{"formula": "rock salt OZn", "sg": "#225", "xc": "PBE", "heat of formation [eV atom⁻¹]": -1.27, "lab value": "OZn (hexagonal, P63mc): formation enthalpy = -350.5 kJ/mol (298 K)"}
{"formula": "IrRu", "sg": "#156", "xc": "MACE-MPA-0 (machine-learned potential)", "atomic volume [Å^3/atom]": 14.1}
{"formula": "GeO8Sn3", "sg": "#3", "case": "under uniaxial strain of +2% in the [010] direction", "xc": "PBE", "strain energy E_s [meV/atom]": 2.279, "uniaxial stress σ (positive in tension) [GPa]": 2.982}
{"formula": "NbNi3", "sg": "Pm-3m", "case": "at 7.5 GPa", "xc": "r²SCAN", "DOS within ~0.2 eV of E_F [states/eV per atom]": 1.355, "average Fermi velocity [10⁵ m/s]": 1.762, "spin polarization P close to the Fermi level [%]": 63.35, "maximum atom-resolved spin moment [Bohr magnetons]": 0.416}
{"formula": "In2O6PbZr", "sg": "#155", "xc": "MACE-MPA-0 (machine-learned potential)", "heat of formation [eV atom⁻¹]": -1.89}
{"formula": "ScGaAlN3", "sg": "I4mm", "case": "+3% uniaxial strain along [110]", "xc": "MACE-MPA-0 (machine-learned potential)", "atomic volume [Å^3/atom]": 10.2}
{"formula": "NbP", "sg": "P-6m2", "case": "-1.5% biaxial strain in the (10-10) plane", "xc": "WC+SOC", "DOS within ~0.2 eV of E_F [states/eV per atom]": 0.322, "average Fermi velocity [10⁵ m/s]": 3.173}
{"formula": "Bi2Sb2SeTe5", "case": "two-dimensional crystal, +1.5% uniaxial strain along the shortest lattice vector", "xc": "HSE06+D3(BJ)", "valence band maximum below the vacuum level [eV]": 5.42}